Crystal & Symmetry & System & Theory & Result \\
\hline
Nb3Ni2Si3 & Cmcm & (131) surface, no spin & r²SCAN & surface formation energy 2.3 J/m^2 \\
SnCr$_{2}$BaS$_{5}$ & P$\bar{1}$, no. 2 & - & r²SCAN & ΔE$_{f}$ -1.2 eV/atom \\